First-principles data

isolated neutral Ar–Fe atom pair, lowest electronic state found, unrestricted calculation
functional: scalar-relativistic r2SCAN
net number of unpaired spins (1.1 Å apart): 2
net number of unpaired spins (1.2 Å apart): 2
net number of unpaired spins (1.3 Å apart): 2
net number of unpaired spins (1.4 Å apart): 2
net number of unpaired spins (1.5 Å apart): 2
net number of unpaired spins (1.8 Å apart): 4

one In atom on a free-standing trigonal-prismatic (1H) MoS₂ monolayer with two adjacent S top-bottom pairs missing
functional: HSE06+rVV10 on r2SCAN+rVV10 geometries
remark: not checked against measurements
barrier to pass through the sheet from where it lands: 2.37 eV